Ge$_4$S$_7$Te [Pm]
functional: vdW-DF3-opt1
E$_{form}$: -0.3 eV/atom

Zr$_2$S$_3$Te [P3m1]
functional: rVV10
elastic constant C$_{33}$: 42.82 GPa
elastic constant C$_{44}$: 9.55 GPa
Poisson's ratio ν$_H$ in the Hill approximation: 0.254

PbSn$_2$Te$_3$ (lead tin telluride) [Immm]
functional: DFT (PBEsol)
frequency of the lowest Γ-point optical mode (negative values denote imaginary frequencies): 27.22 cm^-1

Zn3Ge [Pm-3m], on the lattice of Cu3Ge
functional: hybrid DFT (HSE06)
DOS within ~0.2 eV of E$_F$: 0.223 states/eV per atom
mean carrier speed at the Fermi energy: 16.09 10⁵ m/s

La$_3$AgO$_6$ (lanthanum silver oxide) [P2/m]
functional: DD-PBE0+SOC
calculated bandgap energy: 2.7 eV

BeZn$_4$SeTe$_4$ [Imm2], under biaxial strain of -0.75% in the (001) plane
functional: DFT (r2SCAN)
elastic strain energy: 0.710 meV/atom
average in-plane normal stress (+ tensile, − compressive): -0.589 GPa

IrPt$_4$ intermetallic [I4/m], +1% axial strain in the [110] direction
functional: MACE-MPA-0 (machine-learned potential)
remark: without LO-TO splitting
maximum zone-center phonon frequency (no LO-TO splitting): 160 cm^-1

AsSCl [P6$_3$mc]
functional: rev-vdW-DF2
frequency of the lowest Γ-point optical mode (negative values denote imaginary frequencies): 27.45 cm^-1